| Formula | Symmetry | Method | Result |
|---|---|---|---|
| LaCuSn | F-43m | r2SCAN | sunlight absorbed by an opaque piece 52 %; daylight through a 10 nm film 29 %; mean interband ε2 from 800 to 2500 nm 21 |
| Pt3BiO8 | P63mc, hexagonal | r2SCAN | sunlight absorbed by an opaque piece 77 %; daylight through a 10 nm film 75 %; width of hyperbolic range 0.09 eV; mean interband ε2 from 800 to 2500 nm 3.1 |
| In2Ba3Si3 | Cmcm, orthorhombic | r2SCAN | sunlight absorbed by an opaque piece 53 %; daylight through a 10 nm film 21 %; width of hyperbolic range 0.00 eV; mean interband ε2 from 800 to 2500 nm 14 |
| TiCu2S4 | Imma, orthorhombic | r2SCAN | sunlight absorbed by an opaque piece 55 %; daylight through a 10 nm film 42 %; width of hyperbolic range 0.00 eV; mean interband ε2 from 800 to 2500 nm 26 |